B2 Ga1 N1 P2 (P3m1, trigonal) by SevenNet-0 (machine-learned potential) => shear modulus (Hill average) 42.26 GPa, Young's modulus (Hill average) 113.6 GPa, elastic constant C11 200.1 GPa, elastic constant C12 95.77 GPa, elastic constant C13 80.57 GPa, elastic constant C33 183.8 GPa
Mg3 Se2 Te1 (Immm, orthorhombic) by SevenNet-l3i5 (machine-learned potential) => shear modulus (Hill average) 29.85 GPa, Young's modulus (Hill average) 75.61 GPa, Poisson's ratio (Hill average) 0.267, longitudinal speed of sound in a polycrystal 4.640 km/s, transverse speed of sound in a polycrystal 2.617 km/s, elastic Debye temperature 305.8 K
Ba6AlSnSb (P-6) by PET-OMat-S (machine-learned potential) => shear modulus (Hill average) 10.47 GPa, Young's modulus (Hill average) 26.91 GPa, elastic constant C11 34.07 GPa, elastic constant C12 18.51 GPa, elastic constant C13 12.99 GPa, elastic constant C33 31.70 GPa
Pb3HgSe2Te2 (Amm2) by PET-OMat-S (machine-learned potential) => shear modulus (Hill average) 14.50 GPa, Young's modulus (Hill average) 37.30 GPa, Poisson's ratio (Hill average) 0.286, longitudinal speed of sound in a polycrystal 2.506 km/s, transverse speed of sound in a polycrystal 1.372 km/s, elastic Debye temperature 141.6 K
SiGe (Pnnm) by GFN1-xTB (tight binding) => shear modulus (Hill average) 39.03 GPa, Young's modulus (Hill average) 99.95 GPa, Poisson's ratio (Hill average) 0.281, Vickers hardness (empirical estimate) 5.893 GPa, longitudinal speed of sound in a polycrystal 5.956 km/s, transverse speed of sound in a polycrystal 3.289 km/s
O6 Sc2 Ti1 V1 (R3, rhombohedral) by MACE-MPA-0 (machine-learned potential) (remark: not the ground state) => shear modulus (Hill average) 76.84 GPa, Young's modulus (Hill average) 199.9 GPa, elastic constant C11 282.2 GPa, elastic constant C12 133.1 GPa, elastic constant C13 111.6 GPa, elastic constant C33 235.6 GPa
Pt1 Rh4 Si2 (R$\bar{3}$m, rhombohedral) by MACE-MPA-0 (machine-learned potential) => shear modulus (Hill average) 31.59 GPa, Young's modulus (Hill average) 90.09 GPa, elastic constant C11 284.7 GPa, elastic constant C12 256.6 GPa, elastic constant C13 160.8 GPa, elastic constant C33 202.2 GPa
Ag1 Mg1 Ni2 Sc4 (R$\bar{3}$m, rhombohedral) by PET-OMat-S (machine-learned potential) => shear modulus (Hill average) 19.61 GPa, Young's modulus (Hill average) 54.28 GPa, elastic constant C11 112.1 GPa, elastic constant C12 66.41 GPa, elastic constant C13 62.28 GPa, elastic constant C33 98.71 GPa
Ca3CePd4 (P4/mmm) by MACE-MPA-0 (machine-learned potential) => shear modulus (Hill average) 22.27 GPa, Young's modulus (Hill average) 59.10 GPa, elastic constant C11 86.17 GPa, elastic constant C12 42.03 GPa, elastic constant C13 42.92 GPa, elastic constant C33 85.03 GPa
Co1 Pt5 Si3 (I$\bar{4}$m2, tetragonal) by PET-OMat-S (machine-learned potential) => shear modulus (Hill average) 64.38 GPa, Young's modulus (Hill average) 175.0 GPa, elastic constant C11 289.4 GPa, elastic constant C12 178.7 GPa, elastic constant C13 152.6 GPa, elastic constant C33 313.4 GPa
Al1 Se2 (P$\bar{1}$, triclinic), in the unit cell of AlS$_{2}$ by rev-vdW-DF2 => shear modulus (Hill average) 18.05 GPa, Young's modulus (Hill average) 48.38 GPa, Poisson's ratio (Hill average) 0.340
Co7 Pb1 (I4/mmm, tetragonal) by EAM (force field) => shear modulus (Hill average) 36.96 GPa, Young's modulus (Hill average) 102.5 GPa, elastic constant C11 198.5 GPa, elastic constant C12 115.9 GPa, elastic constant C13 140.5 GPa, elastic constant C33 162.1 GPa
S1 Se3 Si1 Sn2 (Cc, monoclinic) by MACE-MPA-0 (machine-learned potential) => shear modulus (Hill average) 6.39 GPa, Young's modulus (Hill average) 16.04 GPa, highest zone-centre vibration of the computed cell 495.3 cm⁻¹, energy relative to the Cm order with 56% unlike pairs -11.74 meV/atom, Poisson's ratio (Hill average) 0.255, longitudinal speed of sound in a polycrystal 2.151 km/s
Co7 Pd2 (P$\bar{6}$2m, hexagonal) by PET-OMat-S (machine-learned potential) => shear modulus (Hill average) 44.10 GPa, Young's modulus (Hill average) 121.6 GPa, elastic constant C11 246.9 GPa, elastic constant C12 165.8 GPa, elastic constant C13 91.00 GPa, elastic constant C33 316.6 GPa
Hf1 Mg2 O6 Sb1 (R3, rhombohedral) by SevenNet-0 (machine-learned potential) => shear modulus (Hill average) 63.08 GPa, Young's modulus (Hill average) 164.3 GPa, elastic constant C11 243.5 GPa, elastic constant C12 113.3 GPa, elastic constant C13 93.99 GPa, elastic constant C33 178.6 GPa
Al5 Ga1 P5 Sb1 (P3m1, trigonal) by PET-OMat-S (machine-learned potential) => shear modulus (Hill average) 40.79 GPa, Young's modulus (Hill average) 103.0 GPa, elastic constant C11 129.4 GPa, elastic constant C12 44.70 GPa, elastic constant C13 38.09 GPa, elastic constant C33 149.5 GPa
RuF2Br2 (Cmmm) by optB88-vdW (remark: not the ground state) => shear modulus (Hill average) 18.12 GPa, Young's modulus (Hill average) 44.17 GPa, largest spin moment on one atom 1.384 μB, Poisson's ratio (Hill average) 0.219
AlIr2Cu21 (P2/m) by PET-OMat-S (machine-learned potential) => shear modulus (Hill average) 49.57 GPa, Young's modulus (Hill average) 134.3 GPa, Poisson's ratio (Hill average) 0.354, longitudinal speed of sound in a polycrystal 4.707 km/s, transverse speed of sound in a polycrystal 2.236 km/s, elastic Debye temperature 325.5 K
Li1 Lu1 Sn2 (P4/nmm, tetragonal), in the unit cell of LuZnSn$_{2}$ by PET-OMAD-S (machine-learned potential) => shear modulus (Hill average) 28.14 GPa, Young's modulus (Hill average) 72.56 GPa, elastic constant C11 92.22 GPa, elastic constant C12 63.92 GPa, elastic constant C13 38.21 GPa, elastic constant C33 68.48 GPa
Cd1 La2 O2 P2 Zn1 (P$\bar{4}$m2, tetragonal), in the unit cell of La$_{2}$CdZnAs$_{2}$O$_{2}$ by MACE-MPA-0 (machine-learned potential) => shear modulus (Hill average) 29.12 GPa, Young's modulus (Hill average) 75.27 GPa, elastic constant C11 121.5 GPa, elastic constant C12 32.53 GPa, elastic constant C13 37.14 GPa, elastic constant C33 90.44 GPa
Al2 C2 N1 Nb5 (R$\bar{3}$m, rhombohedral) by PET-OMat-S (machine-learned potential) => shear modulus (Hill average) 105.9 GPa, Young's modulus (Hill average) 266.2 GPa, elastic constant C11 294.3 GPa, elastic constant C12 90.84 GPa, elastic constant C13 145.5 GPa, elastic constant C33 302.2 GPa
Cu2 Ge1 Hg1 S2 Se2 (Fmm2, orthorhombic) by SevenNet-0 (machine-learned potential) => shear modulus (Hill average) 16.98 GPa, Young's modulus (Hill average) 46.55 GPa, Poisson's ratio (Hill average) 0.370, longitudinal speed of sound in a polycrystal 3.764 km/s, transverse speed of sound in a polycrystal 1.708 km/s, elastic Debye temperature 204.0 K
HgMgSeTe (R3m) by PET-OMat-S (machine-learned potential) => shear modulus (Hill average) 12.31 GPa, Young's modulus (Hill average) 33.23 GPa, elastic constant C11 56.70 GPa, elastic constant C12 28.94 GPa, elastic constant C13 24.33 GPa, elastic constant C33 64.33 GPa
Lu4CSeS (Imma) by PET-MAD-S 1.6 (machine-learned potential) => shear modulus (Hill average) 67.08 GPa, Young's modulus (Hill average) 159.5 GPa, Poisson's ratio (Hill average) 0.189, longitudinal speed of sound in a polycrystal 4.416 km/s, transverse speed of sound in a polycrystal 2.734 km/s, elastic Debye temperature 321.5 K